Calculated properties

At the hybrid DFT (HSE06) level, interstitial H in ZnAl2GeN4 in I-42m shows a transition level ε(-/+) measured from the VBM of 3.14 eV and a transition level ε(-/+) measured down from the CBM of 1.09 eV.
At the r2SCAN with HSE06 band edges level, N on O's site in BiBO3 in P21/c (site 4e at 0.26 0.02 0.36, in the growth that favours it most) shows a defect formation energy E^f for a mid-gap Fermi level of 2.31 eV.
At the r2SCAN+rVV10 with HSE06 band edges level, Y on Cd's site in CdInAsS in R3m (in the growth that favours it most) shows a defect formation energy at the valence band maximum (q = +1) of 0.58 eV and a defect formation energy at the valence band maximum (q = 0) of 1.49 eV.
At the r2SCAN+rVV10 with HSE06 band edges level, interstitial Au in zinc-blende InP (in the growth that favours it most) shows a defect formation energy at the valence band maximum (q = +1) of 1.06 eV and a defect formation energy at the valence band maximum (q = 0) of 2.47 eV.
According to DFT (r2SCAN), a hole trapped by its own lattice distortion in Mg3O8V2 in R-3m has a self-trapping energy E_ST of 0.52 eV, an energy level above the valence band maximum of 1.69 eV and a distortion energy E_dist of 1.17 eV.
According to DFT (r2SCAN), a (211) slab of La2NbO5 in I4/m (terminated by O (out of 4 O) over 3 O (out of 4 O) and Nb) has a surface energy γ of 0.69 J/m2.
According to PBE0, a defect pair of a La substitutional on Al and interstitial Cu in corundum (Al2O3) (remark: the host may rearrange around La_Al–Cu_i(-1); the host may rearrange around Cu_i(-1)) has a binding energy (positive means attraction) for La_Al⁰ + Cu_i⁻ → (La_Al–Cu_i)⁻ of 0.75 eV.
At the r2SCAN with HSE06 band edges level, a F monovacancy in Ba2C2F3O6Y in Pbcn (site 4c at 0 0.1 0.25) (remark: further charges may be stable) shows a transition level ε(0/+) measured from the VBM of 5.29 eV, a transition level ε(0/+) measured down from the CBM of 2.07 eV, a transition level ε(-/0) measured from the VBM of 5.91 eV and a transition level ε(-/0) measured down from the CBM of 1.46 eV.
According to r2SCAN with HSE06 band edges, a Sr substitutional on Ag in β-AgO3V in Cm (site 2a at 0.3 0 0.91, in equilibrium with the phases into which the crystal would decompose) (remark: further charges may be stable) has a defect formation energy E^f for a mid-gap Fermi level of 0.80 eV.
According to r2SCAN with HSE06 band edges, a Zn-on-Ta antisite in tri-alpha-PbO2-type O6Ta2Zn (site 4c at 0 0.78 0.25) (remark: further charges may be stable) has a transition level ε(3-/2-) measured from the VBM of 0.99 eV and a transition level ε(3-/2-) measured down from the CBM of 3.66 eV.
According to r2SCAN+rVV10, a (0121) slab of BaSrZn3 in Cmcm (terminated by Ba over 2 Zn (out of Sr2Zn6), Ba, half a layer of Sr2Zn6, Ba, Sr2Zn4 (out of Sr2Zn6) and Ba) has an E_vac − E_F of 2.78 eV.
According to r2SCAN+rVV10, a (0001) slab of nevskite (BiSe) (terminated by Se over Bi, Se, Bi, Se and Bi) has a work of cleavage of 18.7 meV Å⁻² and a mean of the two principal surface stresses (tension positive) of 0.2 N/m.
According to r2SCAN+rVV10 with HSE06 band edges, Sc vacancy in ScSiTe3 in P-31m (in the growth that favours it most) (remark: further charges may be stable) has a defect formation energy E^f for a mid-gap Fermi level of 1.87 eV.
At the r2SCAN with HSE06 band edges level, a Li substitutional on Sr in K2NiF4-type O4Sr2Ti (in the growth that favours it most) shows a defect formation energy at the valence band maximum (q = +1) of 1.78 eV, a defect formation energy at the valence band maximum (q = 0) of 2.42 eV and a defect formation energy at the valence band maximum (q = -1) of 3.18 eV.
According to DFT (r2SCAN), a (11-20) slab of Ga2Mg3PdY3 in P-62m (terminated by Mg over 2 Y) has an E_vac − E_F of 2.99 eV.
At the r2SCAN with HSE06 band edges level, a B substitutional on Ti in rutile O2Ti in P4_2/mnm (in the growth that favours it most) (remark: further charges may be stable) shows a defect formation energy E^f for a mid-gap Fermi level of 1.40 eV.